Hf2Zr3Se10 in C2/m by rVV10 (remark: without LO-TO splitting) -> highest zone-center phonon frequency 238 cm-1
AuCa₂Ge₂ in C2/m, no. 12 by DFT-PBEsol (remark: without LO-TO splitting) -> highest zone-center phonon frequency 227 cm-1
Ba₂P in Fd-3m, no. 227 by PET-OMAD-S (machine-learned potential) (remark: without LO-TO splitting) -> highest zone-center phonon frequency 224 cm-1
Ni₆Pd₂N in Fm-3m, no. 225 by DFT-PBEsol (remark: without LO-TO splitting) -> highest zone-center phonon frequency 547 cm-1
Au3Ag2In in P-6m2 by SevenNet-l3i5 (machine-learned potential) (remark: without LO-TO splitting) -> highest zone-center phonon frequency 129 cm-1
SnRuMg₂ in P6₃/mmc, no. 194 by MACE-MPA-0 (machine-learned potential) (remark: without LO-TO splitting) -> highest zone-center phonon frequency 255 cm-1
Zn₂HgS₃ in P2₁, no. 4 by DFT-PBEsol (remark: doubtful: it relaxed to a cell whose proportions differ from the given one's by over 8%; without LO-TO splitting) -> highest zone-center phonon frequency 329 cm-1
AlZn₃Sc₂ in P6₃/mmc, no. 194 by MACE-MPA-0 (machine-learned potential) (remark: without LO-TO splitting) -> highest zone-center phonon frequency 271 cm-1
LaGa2Ge2 in P-3m1 by PET-OMat-S (machine-learned potential) (remark: without LO-TO splitting) -> highest zone-center phonon frequency 192 cm-1
AlBiTe₃ in P2₁/m, no. 11 by PET-OMat-S (machine-learned potential) (remark: without LO-TO splitting) -> highest zone-center phonon frequency 369 cm-1
CoSnGe in F-43m, no. 216 by MACE-MPA-0 (machine-learned potential) (remark: without LO-TO splitting) -> highest zone-center phonon frequency 194 cm-1
CoRh₂Ru in R-3m, no. 166 by DFT-r2SCAN (remark: without LO-TO splitting) -> highest zone-center phonon frequency 255 cm-1
AlCu₂TeSe₂ in Cmc2₁, no. 36 by DFT-PBEsol (remark: without LO-TO splitting) -> highest zone-center phonon frequency 352 cm-1
Bi₂BaLi₄ in R-3m, no. 166 by PET-OMat-S (machine-learned potential) (remark: without LO-TO splitting) -> highest zone-center phonon frequency 339 cm-1
SnInCu₂Pd₂ in I4mm, no. 107 by SevenNet-0 (machine-learned potential) (remark: without LO-TO splitting) -> highest zone-center phonon frequency 185 cm-1
MnAgSe₂ in R3m, no. 160 by PET-OMat-S (machine-learned potential) (remark: not the ground state; without LO-TO splitting) -> highest zone-center phonon frequency 222 cm-1
NbTiZrN₃ in I4mm, no. 107 by DFT-PBEsol (remark: without LO-TO splitting) -> highest zone-center phonon frequency 609 cm-1
Ag2AsS3 in Imm2 by DFT-PBEsol (remark: without LO-TO splitting) -> highest zone-center phonon frequency 359 cm-1
CuAg₂Mg in Fm-3m, no. 225 by DFT-PBEsol (remark: without LO-TO splitting) -> highest zone-center phonon frequency 259 cm-1
Al₃Rh₂Fe in P4/mmm, no. 123 by SevenNet-0 (machine-learned potential) (remark: without LO-TO splitting) -> highest zone-center phonon frequency 372 cm-1
Ni₆SiS₂ in I4mm, no. 107 by MACE-MPA-0 (machine-learned potential) (remark: without LO-TO splitting) -> highest zone-center phonon frequency 394 cm-1
ordered Cd₀.₆Zn₀.₄Se₀.₄Te₀.₆ in Imm2, no. 44 by DFT-PBEsol (remark: without LO-TO splitting) -> highest zone-center phonon frequency 195 cm-1
LaHfGe3 in P63/mmc by DFT-PBEsol (remark: without LO-TO splitting) -> highest zone-center phonon frequency 284 cm-1
Mg3Y3CuSi2 in P-62m by PET-OMAD-S (machine-learned potential) (remark: without LO-TO splitting) -> highest zone-center phonon frequency 295 cm-1